Simulation summary

crystal; symmetry; system; method; remark; work function Φ [eV]
SnPd6La2; No. 164; (10-11) facet, t_film = 3.9 Å; r2SCAN meta-GGA; -; 3.05
Y4PdCu2Zn; R-3m; (11-20) surface, 9.8 Å film; r2SCAN meta-GGA; -; 3.31
tetragonal Heusler SnRh2Fe; -; (100) facet, t_film = 8.2 Å; SOGGA; -; 4.56
Al3Mn4; No. 139; (001) facet, t_film = 10.4 Å; r2SCAN meta-GGA; -; 3.48
BaRhIn2; Cmcm; (001) surface, 8.0 Å film; r2SCAN meta-GGA; -; 3.63
ordered In0.8Ga0.2Te; No. 71; (010) facet, t_film = 12.3 Å; DFT (PBEsol); -; 4.40
SnRuLa; -; (001)-oriented film, roughly 10 angstroms thick, using the ordered phase's crystallographic axes, outermost lanthanum atoms replaced by lutetium; HSE06 hybrid DFT; -; 3.28
Ir2LaMg4; No. 136; (100) facet, t_film = 8.4 Å; vdW-DF; -; 3.17
RhLaGe; -; (11-20)-oriented film, with a thickness of about 8 Å, orientation given in the ordered crystal's own axes; DFT (PBEsol); -; 3.88
Al8Au; No. 139; (110) facet, t_film = 12.0 Å; DFT-LDA; -; 4.59
ZnNiY2; -; (110)-oriented film, t ≈ 10 Å, outermost Y atoms replaced with Lu; r2SCAN meta-GGA; -; 3.45
Cu3Rh; No. 139; (100) facet, t_film = 7.3 Å; DFT (PBEsol); -; 4.88
IrZnGa; P-62m; (10-10) surface, 8.2 Å film; HSE06 hybrid DFT; -; 4.55
Y3AsS2; No. 164; (10-10) facet, t_film = 10.2 Å; vdW-DF2; -; 3.17
AgPd4; No. 71; (001) facet, t_film = 6.9 Å; HSE06 hybrid DFT; -; 5.06
In2MgSr3; -; (110)-oriented film, slab thickness of about 9 Å; WC; -; 2.34
cobalt ditelluride; No. 12; (100) facet, t_film = 9.6 Å; DFT (PBEsol); -; 4.79
Ga2ZnPdSc4; No. 166; (11-20) facet, t_film = 9.3 Å; HSE06 hybrid DFT; -; 3.73
AgZrHfMg; No. 99; (110) facet, t_film = 8.9 Å; HSE06 hybrid DFT; -; 3.76
Cu2Nb; -; (110)-oriented film, slab thickness ca. 10 Å, Miller indices {100} in the underlying cubic lattice, Ag substitution at the outermost Cu positions; vdW-DF-cx; -; 4.73
SbGaSe2Te; -; Br substituting for Se (2-fold site) in a sheet, 1 in every 8 substituted; TASK; doubtful; 4.86
Au4Y2Mg3; No. 164; (10-10) facet, t_film = 16.4 Å; r²SCAN+D3(BJ); doubtful: the cells may differ in a second way, such as a distortion that only some of them made, so their differences needn't come from the stated change; 3.42
Ni5Si2; Cccm; (110) surface, 10.0 Å film; BLYP; -; 4.45
Ga2Au5Ge2; No. 12; (100) facet, t_film = 10.7 Å; DFT (PBEsol); -; 4.54
Ga2NiSc; No. 63; (001) facet, t_film = 12.8 Å; r2SCAN meta-GGA; -; 4.33
AuPdSb2; No. 164; (10-10) facet, t_film = 11.1 Å; HSE06 hybrid DFT; -; 4.65
Ga3Rh4Sc; No. 166; (10-10) facet, t_film = 5.0 Å; HSEsol; -; 4.35
Au5Cu; P-62m; (10-10) surface, 17.0 Å film; r²SCAN-L; -; 4.88
NiNbSi; No. 62; (001) facet, t_film = 10.5 Å; vdW-DF-cx; -; 3.98
ordered In0.5Ga0.5As0.5Sb0.5; No. 99; (110) facet, t_film = 13.4 Å; HSE06 hybrid DFT; -; 4.34
Nb2TaGe6; No. 21; (001) facet, t_film = 20.2 Å; BEEF-vdW; -; 4.46
AlFe2; -; (0001)-oriented film, slab thickness ca. 10 Å, Miller indices {111} in the underlying cubic lattice, Mn substitution at the outermost Fe positions; r2SCAN meta-GGA; -; 3.65